Calculated properties

## AgInNi2Sb (P3m1)
DFT-PBEsol results
remark: without LO-TO splitting
maximum zone-center phonon frequency (no LO-TO splitting): 241 cm-1

## YInAl2N4 (C2/m)
DFT-PBEsol results
remark: without LO-TO splitting
maximum zone-center phonon frequency (no LO-TO splitting): 637 cm-1

## zinc diphosphide (R3m)
optPBE-vdW results
remark: without LO-TO splitting
maximum zone-center phonon frequency (no LO-TO splitting): 372 cm-1

## Cd2Li2RbTe4Tl (C222)
MACE-MPA-0 (machine-learned potential) results
remark: without LO-TO splitting
maximum zone-center phonon frequency (no LO-TO splitting): 282 cm-1

## Mn6B2Si (Immm)
MACE-MPA-0 (machine-learned potential) results
remark: without LO-TO splitting
maximum zone-center phonon frequency (no LO-TO splitting): 693 cm-1

## Br4GePb (P2/m)
DFT (LDA) results
remark: without LO-TO splitting
maximum zone-center phonon frequency (no LO-TO splitting): 178 cm-1

## Co2ScTi (P4/mmm)
PET-OMat-S (machine-learned potential) results
remark: without LO-TO splitting
maximum zone-center phonon frequency (no LO-TO splitting): 305 cm-1

## strontium trisulfide (P-421m)
DFT-PBEsol results
remark: without LO-TO splitting
maximum zone-center phonon frequency (no LO-TO splitting): 450 cm-1

## mercurous fluoride (I4/mmm), at a pressure of 0.5 GPa
rev-vdW-DF2 results
remark: without LO-TO splitting
maximum zone-center phonon frequency (no LO-TO splitting): 331 cm-1

## Cu3RhSc4 (P4/mmm)
MACE-MPA-0 (machine-learned potential) results
remark: without LO-TO splitting
maximum zone-center phonon frequency (no LO-TO splitting): 200 cm-1

## BiGaMg2O6 (R3)
DFT (r2SCAN) results
remark: without LO-TO splitting
maximum zone-center phonon frequency (no LO-TO splitting): 639 cm-1

## Ba4CdMg3 (P4/mmm)
PET-OMAD-S (machine-learned potential) results
remark: without LO-TO splitting
maximum zone-center phonon frequency (no LO-TO splitting): 154 cm-1